First-principles data

InGaZnO₄ with an amorphous structure, Zn atom (bonded to 4 O; 3.67 Å from the defect) at an O vacancy (charge +2; the missing O was bonded to 1 Ga and 2 Zn; nearest metals Zn at 2.3 Å, Zn at 3.0 Å, Ga at 3.4 Å, Zn at 3.5 Å and Ga at 3.6 Å) / HSE06 on r2SCAN geometries (remark: such values missed their lab check; a learned potential made the glass; includes a lasting rearrangement of the glass; the sign means little, as η is near 1) / quadrupole coupling C_Q of ⁶⁷Zn: 42.4 MHz